Calculations on In3Te4 [R-3m] (uniaxial [1-100] strain of +1.5%, laterally clamped) with HSE06+D3(BJ) yield a theoretical bandgap of 0.00 eV.